{"formula": "Ni₃Pd₉B₂", "sg": "P3̄m1, #164", "xc": "DFT-r2SCAN", "magnetization M [μB/atom]": 0.00}
{"formula": "Co3TiS5", "sg": "Cm", "xc": "r2SCAN+rVV10", "magnetization M [μB/atom]": 0.11}
{"formula": "LiMnSBr", "sg": "Pmn2₁, #31", "xc": "r2SCAN+U+rVV10", "magnetization M [μB/atom]": 0.00}
{"formula": "BN", "sg": "F4̄3m, #216", "xc": "DFT-PBEsol", "magnetization M [μB/atom]": 0.00}
{"formula": "Fe11O16", "sg": "R-3m", "xc": "r2SCAN+U", "magnetization M [μB/atom]": 0.96}
{"formula": "Co3H", "sg": "P63/mmc", "xc": "DFT-r2SCAN", "magnetization M [μB/atom]": 1.26}
{"formula": "TaFe₂AlC₂", "sg": "P6₃/mmc, #194", "xc": "DFT-r2SCAN", "magnetization M [μB/atom]": 0.00}
{"formula": "SnIrO4", "sg": "Cmmm", "xc": "DFT-r2SCAN", "remark": "the magnetic order is undecided", "magnetization M [μB/atom]": 0.00}
{"formula": "RbTiCdAs₂", "sg": "Imma, #74", "xc": "DFT-r2SCAN", "remark": "the magnetic order is undecided", "magnetization M [μB/atom]": 0.20}
{"formula": "Ni₂SiO₅", "sg": "P1̄, #2", "xc": "DFT-HSE06", "magnetization M [μB/atom]": 0.00}
{"formula": "La₃Co₄Ni₁₁", "sg": "Cmmm, #65", "xc": "DFT-r2SCAN", "magnetization M [μB/atom]": 0.58}
{"formula": "Y₃CuO₅", "sg": "C2/m, #12", "xc": "DFT-r2SCAN", "magnetization M [μB/atom]": 0.00}